Simulation summary

The reaction RuEt(CO)2* + H2 → RuH(CO)2* + C2H6 on Cu2O(100) with 5.6 bridging OH per nm² (a model of copper's native oxide), carrying the product of O-H* + RuCpEt(CO)2 → O-RuEt(CO)2* + CpH (lateral cell area 1.43 nm², under 10 Pa of gas) was studied in transition-state theory on HSE06-D3(BJ)//r2SCAN+rVV10 (remark: not checked against measurements; its electronic state is in doubt; the path was followed in a higher electronic state; the precursor's own reaction is doubtful), where its Arrhenius desorption energy E<sub>des</sub> of the gaseous product, T = 250 °C equals 0.26 eV and its decadic logarithm of the rate constant for release of the gaseous product from the surface in s⁻¹ at 250 °C equals 11.7.

Within transition-state theory on optB88-vdW//r2SCAN+rVV10, Mo(CO)6 adsorbed on a full inhibitor layer of acetylacetone (enol) (bound by Hacac → C5H7O2* + ½ H2; 3.4 per nm²) on bare TiN(100) (1.78 nm² cell, gas at 10 Pa) (remark: not checked against measurements; its electronic state is in doubt; with estimated vibrations) is found to have a log10 of the equilibrium fractional coverage by the intact molecule at 250 °C, ignoring reactions of -8.5.

The reaction Si-H* + MoOCl4 → Si-Cl* + MoHOCl3 on Si(110) at 1 ML H coverage (one H on every top-layer Si) (lateral cell area 1.25 nm², under 10 Pa of gas) was studied in transition-state theory on r2SCAN+rVV10 (remark: this method missed its lab check on sticking probabilities; an electron probably moves on adsorption; the path was followed in a higher electronic state; with estimated vibrations), where its log10(ν / s⁻¹) of the reaction out of the adsorbed state at 250 °C equals 12.0 and its base-10 logarithm of the unimolecular rate constant from the adsorbed state in s⁻¹ at 250 °C equals -1.2.

Within transition-state theory on HSE06-D3(BJ)//r2SCAN+rVV10, the reaction O-H* + Hf(NMe2)4 → O-Hf(NMe2)3* + HNMe2 (Hf(NMe2)4 = tetrakis(dimethylamido)hafnium) at a full inhibitor layer of benzoic acid (bound by PhCOOH + OH* → C7H5O2* + H2O; 5.0 per nm²) on amorphous HfO<sub>2</sub> film surface with an areal OH density of 6.7/nm² (lateral cell area 1.19 nm², under 10 Pa of gas) (remark: not checked against measurements; from a constrained structure, not a true saddle; one patch of a glass that a learned potential made; the final products' energy is unknown; with estimated vibrations) is found to have a log10 of the net rate per site in s⁻¹ at 150 °C, ignoring competing reactions of -107.2, a log10 of the net rate per site in s⁻¹ at 250 °C, ignoring competing reactions of -87.8 and a log10 of the net rate per site in s⁻¹ at 350 °C, ignoring competing reactions of -74.5.

Within optB88-vdW//r2SCAN+rVV10, the reaction O-H* + Ru(tmm)(CO)3 → O-Ru(CO)3(tmm·H)* (Ru(tmm)(CO)3 = tricarbonyl(trimethylenemethane)ruthenium) at a full inhibitor layer of bis(dimethylamino)dimethylsilane (bound by SiMe2(NMe2)2 + H* → SiC4H12N* + C2H7N; 1.9 per nm²), less one molecule per cell, on disordered RuO2 layer on Ru(0001), with 3.8 OH per nm² (a model of ruthenium's native oxide) (1.57 nm² cell) (remark: not checked against measurements; from a constrained structure, not a true saddle; its electronic state is in doubt; one patch of a glass that a learned potential made; the true top may be higher) is found to have a saddle-point energy relative to the isolated reactants of -0.12 eV and a change in transition-state energy on inhibition, inhibited minus uninhibited, most favourable site on each surface of 0.07 eV.

Within r2SCAN+rVV10, the reaction CoCp(CO)2 → Co(CO)2* + C5H5* (CoCp(CO)2 = dicarbonyl(cyclopentadienyl)cobalt) at a full inhibitor layer of aniline (bound by aniline → C6H6N* + ½ H2; 5.4 per nm²), less one molecule per cell, on bare Cu(111) (1.48 nm² cell) (remark: not checked against measurements; a product has no bond to the surface, and might desorb; the inhibitors move aside, over an unknown barrier) is found to have an energy of the adsorbed products relative to the separated reactants of 1.65 eV.

Within transition-state theory on r2SCAN+rVV10, bis(ethylbenzene)molybdenum adsorbed on a full inhibitor layer of butanethiol (bound by BuSH → C4H9S* + ½ H2; 6.1 per nm²) on bare W(110) (1.48 nm² cell, gas at 10 Pa) (remark: not checked against measurements; a structure isn't fully relaxed; with estimated vibrations) is found to have a log10 of the equilibrium fractional coverage by the intact molecule at 250 °C, ignoring reactions of -9.9.

Within rev-vdW-DF2//r2SCAN+rVV10, the reaction MeSO3H → O3SMe* + H* (by O-H scission; MeSO3H = methanesulfonic acid) on clean (0001) facet of Ru (supercell area of 1.01 nm²) (remark: r2SCAN+rVV10 missed its lab check on barriers; a lower, reacted state exists) is found to have an activation barrier from the adsorbed state of 0.08 eV.

Within rev-vdW-DF2//r2SCAN+rVV10, the reaction Mo(PhEt)2 → Mo(PhEt)* + PhEt (Mo(PhEt)2 = bis(ethylbenzene)molybdenum) on β-Si3N4(0001) with 6.0 OH and 6.0 NH per nm² (1.50 nm² cell) (remark: r2SCAN+rVV10 missed its lab check on barriers; a higher saddle may lie on the way; a lower path may exist; the slab has a lower form) is found to have an activation barrier from the adsorbed state of 2.25 eV and a saddle-point energy relative to the isolated reactants of 1.46 eV.

The reaction O-H* + Ru(EtCp)2 → O-Ru(EtCp)* + EtCpH (Ru(EtCp)2 = bis(ethylcyclopentadienyl)ruthenium) at a full inhibitor layer of butyl(dimethylamino)dimethylsilane (bound by SiMe2(nBu)(NMe2) + H* → SiC6H15* + C2H7N; 2.1 per nm²) on amorphous SiO<sub>2</sub> film surface with an areal OH density of 4.1/nm² (lateral cell area 1.45 nm², under 10 Pa of gas) was studied in transition-state theory on optB88-vdW//r2SCAN+rVV10 (remark: not checked against measurements; an unconfirmed saddle; one patch of a glass that a learned potential made; the separated products may be too high; the slab has a lower form; with estimated vibrations), where its log10 of the net rate per site in s⁻¹ at 150 °C, ignoring competing reactions equals -22.0.

The reaction N-H* + SiMe3(NMe2) → N-SiMe3* + HNMe2 (SiMe3(NMe2) = (dimethylamino)trimethylsilane) on θ-TaN(0001) with 1 ML NH on the next-layer N sites (supercell area of 0.89 nm²) was studied in optB88-vdW//r2SCAN+rVV10 (remark: r2SCAN+rVV10 missed its lab check on barriers; a structure isn't fully relaxed; its electronic state is in doubt), where its activation barrier from the adsorbed state equals 2.88 eV and its saddle-point energy relative to the isolated reactants equals 2.11 eV.

The initial uptake of MoF6 with no inhibitor on Ge(100)-(2×1), with one H on each dimer atom versus amorphous Si3N4 with 4.3 NH2 and 4.3 NH per nm² (precursor partial pressure 10 Pa) was studied in transition-state theory on HSE06-D3(BJ)//r2SCAN+rVV10 (no better than guessing on published processes) (remark: r2SCAN+rVV10 missed its lab check on sticking probabilities; first steps on ideal surfaces, not a film's selectivity; one patch of a glass that a learned potential made; the limits are for a further step that takes 1 s or no time; the slab has a lower form; this approach missed its lab check on selectivity; uptake on H-terminated Ge may be too low), where its log10(uptake rate on H-terminated Ge / uptake rate on Si<sub>3</sub>N<sub>4</sub>) at 250 °C (lower bound) equals -11.6, its log10(uptake rate on H-terminated Ge / uptake rate on Si<sub>3</sub>N<sub>4</sub>) at 400 °C (lower bound) equals -8.7, its log10(uptake rate on H-terminated Ge / uptake rate on Si<sub>3</sub>N<sub>4</sub>) at 550 °C (lower bound) equals -6.8, its upper bound of log₁₀ of the uptake rate on hydrogen-terminated germanium relative to Si<sub>3</sub>N<sub>4</sub> at 250 °C equals -7.1, its upper bound of log₁₀ of the uptake rate on hydrogen-terminated germanium relative to Si<sub>3</sub>N<sub>4</sub> at 400 °C equals -5.1 and its upper bound of log₁₀ of the uptake rate on hydrogen-terminated germanium relative to Si<sub>3</sub>N<sub>4</sub> at 550 °C equals -3.9.